DFT results

InGaZnO4 quenched into the amorphous state at 270 K ps⁻¹, Zn atom (bonded to 4 O; 3.00 Å from the defect) at an O vacancy holding two H (charge 0; as two H on metals; the missing O was bonded to 2 In and 1 Ga; nearest metals Ga at 1.8 Å, In at 2.3 Å, Zn at 2.8 Å, In at 2.9 Å and Zn at 3.5 Å) by HSE06 on r2SCAN geometries (remark: such values missed their lab check; a learned potential made the glass; includes a lasting rearrangement of the glass) => ⁶⁷Zn quadrupole coupling C_Q (eQV_zz/h) -20.0 MHz